compound & symmetry & case & theory & total magnetization of the cell [μB] & largest on-site spin moment [μB] \\
\hline
Ba3 Ge2 Ni1 O8 & P-3m1, No. 164 & oxygen-site fluorine (5-fold site), substitution level 1/16 & DFT-r2SCAN & 3 & 1.531 \\